A neutral tellurium-site vacancy (VTe) in indium(II) telluride-II (32-atom cell) was studied in PBEsol, where its density of states within about 0.4 eV of the Fermi level equals 0.397 states/eV per atom.
Indium at the silicon position (InSi) (site 2 of 4) in GeSi₂C₂Sn [P3m1, no. 156] (1 in 12) was studied in optB88-vdW, where its density of states within about 0.4 eV of the Fermi level equals 0.160 states/eV per atom.
A neutral titanium-site vacancy (VTi) in B2 TiOs (32-atom cell) was studied in PBEsol, where its density of states within about 0.4 eV of the Fermi level equals 0.385 states/eV per atom.
Cobalt at the chromium position (CoCr) (next to 12 Cr and 2 P) in Cr₃P [I-4, no. 82] (8.33% Co) was studied in PBEsol, where its density of states within about 0.4 eV of the Fermi level equals 1.010 states/eV per atom.
Boron at the germanium position (BGe) (site 2 of 3) in Ge₃Bi₂Te₆ [Cm, no. 8] (1 in 9) was studied in LDA (remark: doubtful), where its density of states within about 0.4 eV of the Fermi level equals 0.281 states/eV per atom.
A sheet of PdTa2Te2SSe3 was studied in PBE, where its density of states within about 0.4 eV of the Fermi level equals 0.210 states/eV per atom and its energy of mixing from PdTa2S3Se3 and PdTa2Te3Se3 as such sheets equals -6.909 meV/atom.
Within PBEsol, Nb₂CN [Imm2, no. 44] is found to have a density of states within about 0.4 eV of the Fermi level of 0.484 states/eV per atom.
Within r2SCAN, FePdSn₄ [I422, no. 97] is found to have a density of states within about 0.4 eV of the Fermi level of 0.494 states/eV per atom, a spin polarisation near the Fermi level of -27.81 % and a largest spin moment on one atom of 2.372 μB.